Simulation summary

compound & case & theory & remark & core-level Mo 3d5/2 binding energy (from the Fermi level, calibrated to one measured line) [eV] & core-level Mo 3d5/2 binding-energy shift (relative to the substrate's own line) [eV] & initial-state part of the Mo 3d5/2 shift (relative to the substrate's own line) [eV] & final-state (screening) part of the Mo 3d5/2 shift (relative to the substrate's own line) [eV] \\
\hline
pristine Mo(110) & surface Mo atom (bonded to 10 Mo, and to Cl and Si of the adsorbate; 0.2 Å above the adsorbate-free surface's top heavy atom; one of 2 alike) beside reacted SiCl4 (split into ClSi (on Mo) and 3 × Cl (on Mo)), coverage 0.89 per nm² & r2SCAN ΔSCF on r2SCAN+rVV10 geometries & its lab check passed, but had no case like this; other products may be lower & 227.82 & -0.08 & 0.08 & -0.16 \\